crystal & space group & system & functional & remark & result & experiment \\
\hline
WMo$_{2}$ & P$\bar{3}$m1, #164 & +3.6% biaxial strain in the (0001) plane, other dimensions held & r2SCAN & - & electronic DOS in a window of about ±0.2 eV centered on the Fermi energy 0.529 states/eV per atom; mean magnitude of the group velocity on the Fermi surface 7.324 10⁵ m/s; elastic strain energy 76.38 meV/atom; average in-plane stress (σ$_{xx}$ + σ$_{yy}$)/2 (tensile > 0) 20.00 GPa & - \\
LiPdCu & Imma & - & LDA & - & electronic DOS in a window of about ±0.2 eV centered on the Fermi energy 0.337 states/eV per atom & - \\
NbPbS$_{2}$ & P6$_{3}$/mmc, #194 & - & LDA & doubtful & electronic DOS in a window of about ±0.2 eV centered on the Fermi energy 0.348 states/eV per atom & - \\
KPdIn & F$\bar{4}$3m, #216 & at 3 GPa & LDA & - & electronic DOS in a window of about ±0.2 eV centered on the Fermi energy 0.505 states/eV per atom & - \\
CoNiSi4 & P4/mmm & +2% biaxial strain in the (001) plane, other dimensions held & PBEsol & - & electronic DOS in a window of about ±0.2 eV centered on the Fermi energy 0.197 states/eV per atom; elastic strain energy 12.16 meV/atom; average in-plane stress (σ$_{xx}$ + σ$_{yy}$)/2 (tensile > 0) 7.235 GPa & - \\
PdNiSi$_{2}$ & P2$_{1}$/m, #11 & - & r2SCAN & - & electronic DOS in a window of about ±0.2 eV centered on the Fermi energy 0.301 states/eV per atom & - \\
hcp Co & P63/mmc & - & r2SCAN & - & electronic DOS in a window of about ±0.2 eV centered on the Fermi energy 0.816 states/eV per atom; mean magnitude of the group velocity on the Fermi surface 3.856 10⁵ m/s; near-E$_{F}$ spin polarization -70.10 %; largest on-site spin moment 1.820 μ_B & ordered moment 1.72 μB (for Co, 0 K, neutron diffraction) \\
CuIn$_{4}$ & I4/mmm, #139 & - & LAK & - & electronic DOS in a window of about ±0.2 eV centered on the Fermi energy 0.374 states/eV per atom & - \\
Pt$_{3}$PdZn$_{4}$ & Pmm2, #25 & +1.5% biaxial strain in the (001) plane & PBEsol & - & electronic DOS in a window of about ±0.2 eV centered on the Fermi energy 0.233 states/eV per atom; elastic strain energy 3.235 meV/atom; average in-plane stress (σ$_{xx}$ + σ$_{yy}$)/2 (tensile > 0) 2.286 GPa & - \\
hcp Au & - & - & SCAN & - & electronic DOS in a window of about ±0.2 eV centered on the Fermi energy 0.285 states/eV per atom; mean magnitude of the group velocity on the Fermi surface 13.57 10⁵ m/s & - \\
Nb$_{4}$WSi$_{5}$ & R$\bar{3}$m, #166 & on the lattice of Hf4WSi5 & r²SCAN+SOC & - & electronic DOS in a window of about ±0.2 eV centered on the Fermi energy 0.670 states/eV per atom & - \\
Pt$_{3}$NiGeSi$_{3}$ & Pm, #6 & +3% uniaxial strain along [001] & r²SCAN+rVV10 & - & electronic DOS in a window of about ±0.2 eV centered on the Fermi energy 0.298 states/eV per atom & - \\
HfSTe & P3m1 & -1% uniaxial strain along [11-20] & LDA & - & electronic DOS in a window of about ±0.2 eV centered on the Fermi energy 0.256 states/eV per atom; mean magnitude of the group velocity on the Fermi surface 4.110 10⁵ m/s & - \\
TmZrSb & I4/mmm, #139 & +2.4% uniaxial strain along [110] & PBEsol & - & electronic DOS in a window of about ±0.2 eV centered on the Fermi energy 3.734 states/eV per atom; near-E$_{F}$ spin polarization -74.50 %; largest on-site spin moment 1.285 μ_B; elastic strain energy 4.008 meV/atom; longitudinal stress in uniaxial tension (+) or compression (−) 2.649 GPa & - \\
simple cubic Sb & - & - & vdW-DF-cx & - & electronic DOS in a window of about ±0.2 eV centered on the Fermi energy 0.476 states/eV per atom; mean magnitude of the group velocity on the Fermi surface 16.02 10⁵ m/s & - \\
Ag & C2/m, #12 & -1.2% biaxial strain in the (001) plane & SCC-DFTB (tight binding) & - & electronic DOS in a window of about ±0.2 eV centered on the Fermi energy 0.336 states/eV per atom; mean magnitude of the group velocity on the Fermi surface 11.70 10⁵ m/s; elastic strain energy 0.855 meV/atom; average in-plane stress (σ$_{xx}$ + σ$_{yy}$)/2 (tensile > 0) -0.584 GPa & - \\
Bi$_{2}$PbSnO$_{6}$ & P4/mmm, #123 & - & LDA & doubtful & electronic DOS in a window of about ±0.2 eV centered on the Fermi energy 0.290 states/eV per atom & - \\
CaCdSn$_{2}$ & P4/mmm, #123 & -1.2% biaxial strain in the (001) plane & PBE & - & electronic DOS in a window of about ±0.2 eV centered on the Fermi energy 0.421 states/eV per atom; elastic strain energy 1.703 meV/atom; average in-plane stress (σ$_{xx}$ + σ$_{yy}$)/2 (tensile > 0) -0.851 GPa & - \\
Sn$_{2}$CGe & P$\bar{4}$m2, #115 & - & r2SCAN & - & electronic DOS in a window of about ±0.2 eV centered on the Fermi energy 0.094 states/eV per atom; polycrystalline shear modulus in the Voigt-Reuss-Hill approximation 46.66 GPa; E$_{VRH}$ 117.2 GPa; C$_{11}$ 142.4 GPa; C$_{12}$ 41.60 GPa; C$_{13}$ 55.83 GPa & - \\
TiCoPdSn & F$\bar{4}$3m, #216 & at 15 GPa & SCAN & - & electronic DOS in a window of about ±0.2 eV centered on the Fermi energy 0.822 states/eV per atom; mean magnitude of the group velocity on the Fermi surface 2.624 10⁵ m/s & - \\
Pt3Zn3Sn2 & Pmm2 & -1% biaxial strain in the (010) plane & PBE & - & electronic DOS in a window of about ±0.2 eV centered on the Fermi energy 0.340 states/eV per atom; average in-plane stress (σ$_{xx}$ + σ$_{yy}$)/2 (tensile > 0) -1.515 GPa & - \\
ordered TiTe$_{1.5}$S$_{0.5}$ & - & isolated sheet, -1.5% biaxial strain in its plane & WC & - & electronic DOS in a window of about ±0.2 eV centered on the Fermi energy 0.663 states/eV per atom; elastic strain energy 4.363 meV/atom; mean in-plane 2D stress (positive = tensile) -1.098 N/m & - \\
WTi$_{3}$Si$_{2}$Ge$_{2}$ & Pm, #6 & - & PBEsol & - & electronic DOS in a window of about ±0.2 eV centered on the Fermi energy 0.523 states/eV per atom & - \\
Rb$_{4}$CuPBr$_{3}$ & P$\bar{6}$m2, #187 & - & PBEsol & - & electronic DOS in a window of about ±0.2 eV centered on the Fermi energy 0.234 states/eV per atom; near-E$_{F}$ spin polarization 9.14 %; largest on-site spin moment 0.053 μ_B & - \\
MoAg & Cmmm, #65 & +2.4% biaxial strain in the (010) plane, other dimensions held & PBE & - & electronic DOS in a window of about ±0.2 eV centered on the Fermi energy 0.734 states/eV per atom; mean magnitude of the group velocity on the Fermi surface 5.320 10⁵ m/s & - \\
L12 PtAu$_{3}$ & Pm$\bar{3}$m, #221 & - & PBEsol & doubtful: the k-mesh, or the interpolation on it, may be too coarse & electronic DOS in a window of about ±0.2 eV centered on the Fermi energy 0.473 states/eV per atom; mean magnitude of the group velocity on the Fermi surface 6.850 10⁵ m/s & - \\
BaAlGe & P-6m2 & +2.25% biaxial strain in the (0001) plane & r2SCAN & - & electronic DOS in a window of about ±0.2 eV centered on the Fermi energy 0.490 states/eV per atom; mean magnitude of the group velocity on the Fermi surface 4.953 10⁵ m/s; elastic strain energy 10.15 meV/atom; average in-plane stress (σ$_{xx}$ + σ$_{yy}$)/2 (tensile > 0) 2.517 GPa & - \\
TaNbCN & P3m1, #156 & -1.2% biaxial strain in the (0001) plane & PBEsol & - & electronic DOS in a window of about ±0.2 eV centered on the Fermi energy 0.368 states/eV per atom; mean magnitude of the group velocity on the Fermi surface 4.697 10⁵ m/s; elastic strain energy 6.881 meV/atom; average in-plane stress (σ$_{xx}$ + σ$_{yy}$)/2 (tensile > 0) -8.933 GPa & - \\
NbWS$_{4}$ & P$\bar{6}$m2, #187 & on the lattice of NbWSe4 & LAK & - & electronic DOS in a window of about ±0.2 eV centered on the Fermi energy 0.517 states/eV per atom & - \\
TaWCN & R3m, #160 & - & TPSS & - & electronic DOS in a window of about ±0.2 eV centered on the Fermi energy 0.313 states/eV per atom; mean magnitude of the group velocity on the Fermi surface 6.795 10⁵ m/s & - \\
NiAl2 & Immm & +2.4% shear strain between [010] and [001] & PBE & - & electronic DOS in a window of about ±0.2 eV centered on the Fermi energy 0.269 states/eV per atom; mean magnitude of the group velocity on the Fermi surface 7.653 10⁵ m/s; elastic strain energy 2.615 meV/atom; stress in shear 2.591 GPa & - \\
TiWO5 & Amm2 & - & vdW-DF-cx & - & electronic DOS in a window of about ±0.2 eV centered on the Fermi energy 0.083 states/eV per atom & - \\